Computed values

crystal, space group, system, method, surface energy of the easiest face's lowest-energy termination at the highest allowed carbon chemical potential [J/m²], WF of the energetically favored termination of the easiest-to-form face at the C-rich end of the chemical potential range [eV]
LuB₂C₂, Pbam, rich: C, r2SCAN, 1.89, 5.60